Formula & Symmetry & Case & Theory & Remark & Result \\
\hline
La₂Pd₃AuGe₄ & P4̄m2, tetragonal & 197Au Mössbauer spectrum & r²SCAN & - & gold quadrupole splitting Δ -0.51 mm/s; electric field gradient V_zz at Au -4.82 ×10²¹ V/m²; gold electric field gradient (EFG) asymmetry parameter 0.00 \\
Na₂Mn₂TiSe₆ & C2/m, monoclinic & - & r2SCAN with spin–orbit coupling & - & MCA constant 0.20 MJ/m³; magnetocrystalline anisotropy (MCA) 0.16 meV per magnetic atom \\
LaFeGa2 & Cmcm & - & r2SCAN with spin–orbit coupling & - & La orbital moment for magnetization along the b axis -0.013 μ_B; Fe orbital moment for magnetization along the b axis 0.069 μ_B; Ga orbital moment for magnetization along the b axis -0.003 μ_B; orbital magnetic moment of lanthanum with spins along the a axis -0.003 μ_B; orbital magnetic moment of iron with spins along the a axis 0.056 μ_B; orbital magnetic moment of gallium with spins along the a axis -0.001 μ_B \\
In₀.₃₇₅Ga₀.₆₂₅P₀.₃₇₅Sb₀.₆₂₅/ZnCdSe (75% Zn) heterojunction, pseudomorphic on InP(110) & - & - & HSE06 with spin–orbit coupling & this method failed a lab check: barrier for electrons & barrier height for electrons going from the first layer to the second layer -0.324 eV \\
La₃CuO₂S₃ & Pnma, orthorhombic & geometry optimized with r2SCAN & G0W0 and the Wannier-Mott model, for the lowest exciton, which may be dark or indirect & with the binding by the Wannier–Mott model & calculated optical band gap energy 1.92 eV \\
Ba₆Ge₂N & P2₁/c, monoclinic & - & r²SCAN & - & VB1–VB2 splitting in the spin channel of the VBM 0.00 eV \\
FeCo₂Ir & P4/mmm, tetragonal & - & r2SCAN with spin–orbit coupling & - & Fe orbital magnetic moment (spin quantization axis along c) 0.097 μ_B; Co orbital magnetic moment (spin quantization axis along c) 0.063 μ_B; Ir orbital magnetic moment (spin quantization axis along c) 0.162 μ_B; Fe orbital moment for magnetization along [1 1̄ 0] 0.068 μ_B; Co orbital moment for magnetization along [1 1̄ 0] 0.070 μ_B; Ir orbital moment for magnetization along [1 1̄ 0] 0.147 μ_B \\
Ni₃Rh₃Pt₂ & Pmmm, orthorhombic & - & r²SCAN & - & electric field gradient V_zz at Pt -3.47 ×10²¹ V/m²; platinum electric field gradient (EFG) asymmetry parameter 0.02 \\